{"compound": "Co₂Cu₃Ni₃", "space_group": "Pm", "method": "PET-OMat-S (machine-learned potential)", "Hill shear modulus [GPa]": 73.89, "modulus of elasticity (Hill average) [GPa]": 194.8, "Voigt-Reuss-Hill Poisson ratio ν_VRH": 0.319, "longitudinal wave velocity of the polycrystalline aggregate [km s⁻¹]": 5.544, "transverse acoustic velocity v_T in polycrystalline form [km s⁻¹]": 2.861, "Debye temperature from elastic constants [K]": 427.0}
{"compound": "Pd₂CuSn", "space_group": "P4/mmm", "system": "in the Pd₂AgSn lattice", "method": "PBEsol", "remark": "without LO-TO splitting", "highest phonon wavenumber at q = 0 (without LO–TO splitting) [cm^-1]": 175}
{"compound": "Ag3AuSb4Te4", "space_group": "P-1", "system": "P-1 order with 33% unlike pairs", "method": "PET-OMat-S (machine-learned potential)", "average volume per atom [Å³ per atom]": 29.3}
{"compound": "CuCo₂Ni", "space_group": "I4̄m2", "method": "r2SCAN", "ΔH_f [eV/atom]": 0.07}